Calculated properties

| Formula | System | Method | Co 3d character of the excess-electron orbital in the relaxed anion [%] | Root-mean-square radius of the excess electron's orbital at the optimized anion geometry [Å] |
|---|---|---|---|---|
| gaseous Co(OAc)3 | name: tris(acetato)cobalt | ωB97M-V//ωB97X-D3(BJ) | 95 | 0.9 |
| gaseous CoF(iPr-amd) | name: (N,N'-diisopropylacetamidinato)fluorocobalt | ωB97M-V//ωB97X-D3(BJ) | 97 | 0.8 |